Computed values

r2SCAN run on Fe3Al (space group P63/mmc) finished: volume = 12.2 Å³ per atom
PBE run on LaGeSi (space group Cmcm) finished: volume = 24.3 Å³ per atom
HSEsol run on K2SrMgSb2 (space group Pmc21) finished: volume = 33.0 Å³ per atom
r2SCAN+D4 run on HgPt(CN)2 (space group Immm) finished: volume = 15.3 Å³ per atom
r2SCAN run on CaPt4In2 (space group I4/mcm), without spin polarization finished: volume = 19.8 Å³ per atom
HSEsol run on Cs2BaSnI6 (space group P4/mmm) finished: volume = 52.7 Å³ per atom
HSEsol run on Cs4RbBr5 (space group R-3m) finished: volume = 45.4 Å³ per atom
r2SCAN run on Mg2Ti2C (space group P-3m1), without spin polarization finished: volume = 16.7 Å³ per atom